DFT results

Q: What does DFT (r2SCAN) give for AcN (space group Fm-3m, no. 225)?
A: The V/N is 21.2 Å3/atom.